DFT results

With r2SCAN+rVV10, we obtain for a surface O atom (bonded to H and 3 La, and to Al of the adsorbate; 0.1 Å above the adsorbate-free surface's top heavy atom) beside the adsorbed product of the step O-H* + O-AlMeCl* → (O)2AlCl* + CH4 (earlier: AlMe2Cl monomer binds at O-H and loses Me as CH4) on (0001) face of hexagonal-phase La2O3 after hydroxylation, with OH at an areal density of 10.0 nm⁻² (at a coverage of 0.83/nm²) (remark: one of several forms of this termination; the surface is metastable, as it has a lower form; the product may have lower forms) an O-H bond distance of 0.96 angstrom, a minimum bond distance r_min(O–La) of 2.95 angstrom, a length of the longest oxygen–lanthanum bond of 3.10 angstrom and an O–Al bond length to the adsorbate of 1.84 angstrom.
Calculations on an O atom (bonded to H and C, and to Cu of the surface; donating an H bond to O) of intact adsorbed MeOH on clean (111)-oriented Cu2O surface (at a coverage of 0.81/nm²) with r2SCAN+rVV10 (remark: another termination may be more stable; the surface is metastable, as it has a lower form; includes a rearrangement of the slab) yield an O-H bond distance of 0.99 angstrom, an O-C bond distance of 1.45 angstrom, an adsorbate–surface O–Cu bond length of 1.92 angstrom, a r(H···O) as hydrogen-bond donor of 1.89 angstrom and a vertical distance above the highest heavy atom of the adsorbate-free surface of 1.2 angstrom.